At the evGW@r²SCAN level, monoclinic SO₃ (P2₁/c, No. 14) (ε_biax = +1% in the (010) plane) shows a calculated band gap of 10.34 eV.

At the HSE level, monoclinic zinc germanide (ZnGe) (Cm, No. 8) shows a calculated band gap of 0.00 eV.

According to r²SCAN, AgAl2AsSe2 (I-4m2) has a calculated band gap of 1.42 eV.

According to r²SCAN+rVV10, tetragonal NiCuAl₂ intermetallic (I4̄m2, No. 119) has a calculated band gap of 0.00 eV.

At the HSE level, rhombohedral sodium strontium tin chloride (Na₂SrSnCl₆) (R3, No. 146) shows a calculated band gap of 4.72 eV.

According to DD-r²SCANH, monoclinic Sr₂Ca₂Mg₂AsP₃ (Cm, No. 8) has a calculated band gap of 2.11 eV.

According to r²SCAN+D3(BJ)-ATM+SOC, Nb2AuC (R-3m) (+1.5% biaxial strain in the (10-10) plane) has a calculated band gap of 0.00 eV.

According to HSE, tetragonal yttrium nickel silicide (YNi₂Si₂) (I4/mmm, No. 139) (ε_biax = -2% in the (110) plane) has a calculated band gap of 0.00 eV.

At the r²SCAN+rVV10 level, rhombohedral sodium calcium antimonide (Na₄CaSb₂) (R3̄m, No. 166) shows a calculated band gap of 1.34 eV.

At the AM05 level, monoclinic Sc₆BiSb₂S₃ (C2/m, No. 12) shows a calculated band gap of 0.00 eV.

At the r²SCAN level, tetragonal cesium scandium oxide (CsScO₂) (P4/nmm, No. 129) shows a calculated band gap of 4.00 eV.

According to PBE0, Li3Sb (Fm-3m) has a calculated band gap of 1.77 eV. Experiment gives Li3Sb (Fm-3m) a band gap of 1.25 eV (β).